Computed values

[r2SCAN+rVV10] C4H4CuN2O4Re [P21/c]: energy above hull = 218 meV/atom, cohesive energy = 5.11 eV/atom, density = 3.54 g/cm³, formation energy with spin-orbit coupling = -0.528 eV/atom